Formula & Functional & Remark & Result \\
\hline
amorphous 31.6La₂O₃-57.9HfO₂-10.5ZrO₂ (mol%) & r²SCAN with HSE06's shift & a learned potential made the glass & calculated optical band gap Eg from the Tauc plot 5.39 eV; refractive index at a wavelength of 633 nm 2.068 \\
amorphous 71ZnO-24.5Ga₂O₃-4.5In₂O₃ (mol%) & r2SCAN & a learned potential made the glass & low-frequency dielectric constant 12.7 \\
amorphous 35.1Ta₂O₅-36.5BaO-28.4TeO₂ (mol%) & r²SCAN+rVV10 & a learned potential made the glass & volumetric mass density 6.583 g/cm³; Young modulus 58.0 GPa; avg. CN of cations 5.96; mean bond length ⟨d⟩ 2.279 angstrom; energy of formation -2.74 eV atom⁻¹ \\
Co₆₈Fe₁₈B₉Sc₅ glass & r2SCAN & a learned potential made the glass & volumetric mass density 7.953 g/cm³; ⟨CN⟩ 12.5; mean bond length ⟨d⟩ 2.514 angstrom; energy of formation 0.0220 eV atom⁻¹ \\
amorphous Ge₃₆Sb₁₇Te₃₂S₁₅ & r²SCAN with HSE06's shift & a learned potential made the glass; this method failed a lab check: Tauc gap, between like materials & calculated optical band gap Eg from the Tauc plot 0.551 eV \\
amorphous As₃₂Se₃₉Te₂₉ & r²SCAN with HSE06's shift & a learned potential made the glass & refractive index at a wavelength of 1550 nm 3.452 \\
amorphous Hf₀.₅₉La₀.₄₁O₀.₈₀₆N₀.₆₅₉ & r2SCAN & a learned potential made the glass & low-frequency dielectric constant 24.0 \\
amorphous Si45C23H21N11 at 2.408 g/cm³ & r²SCAN+rVV10 & a learned potential made the glass & Young modulus 164 GPa; mean bond length ⟨d⟩ 1.932 angstrom; energy of formation -0.106 eV atom⁻¹; hydrostatic stress (compression positive) -2.6 GPa \\
amorphous 70B₂O₃-30Na₂O (mol%) & r2SCAN & a learned potential made the glass & low-frequency dielectric constant 5.38 \\
amorphous Ge₄₇Se₅₃ & r²SCAN+rVV10 & a learned potential made the glass & volumetric mass density 4.691 g/cm³; Young modulus 27.5 GPa; ⟨CN⟩ 2.93; mean bond length ⟨d⟩ 2.475 angstrom; energy of formation -0.138 eV atom⁻¹ \\
amorphous 54SiO₂-24.8B₂O₃-21.2Y₂O₃ (mol%) & r2SCAN & a learned potential made the glass & low-frequency dielectric constant 8.25 \\
amorphous 32.5La₂O₃-25.6Al₂O₃-29.1HfO₂-12.8Nb₂O₅ (mol%) & r²SCAN with HSE06's shift & a learned potential made the glass & calculated optical band gap Eg from the Tauc plot 4.80 eV; refractive index at a wavelength of 633 nm 1.985 \\
amorphous Si88Ba12 oxynitride with 36% N & r²SCAN+rVV10 & a learned potential made the glass & volumetric mass density 3.028 g/cm³; Young modulus 95.8 GPa; avg. CN of cations 4.43; mean bond length ⟨d⟩ 1.937 angstrom; energy of formation -2.26 eV atom⁻¹ \\
amorphous 69.7HfO₂-12.4Al₂O₃-9SiO₂-9ZrO₂ (mol%) & r²SCAN+rVV10 & a learned potential made the glass & volumetric mass density 7.432 g/cm³; Young modulus 136 GPa; avg. CN of cations 5.80; mean bond length ⟨d⟩ 2.028 angstrom; energy of formation -3.54 eV atom⁻¹ \\
amorphous 57TiO₂-23ZrO₂-20PbO (mol%) & r²SCAN+rVV10 & a learned potential made the glass & volumetric mass density 5.374 g/cm³; Young modulus 92.9 GPa; avg. CN of cations 5.87; mean bond length ⟨d⟩ 2.121 angstrom; energy of formation -3.11 eV atom⁻¹ \\
amorphous La₀.₈₈Si₀.₁₂O₁.₁₇₄N₀.₂₅₈ & r²SCAN with HSE06's shift & a learned potential made the glass & calculated optical band gap Eg from the Tauc plot 3.28 eV; refractive index at a wavelength of 633 nm 2.162 \\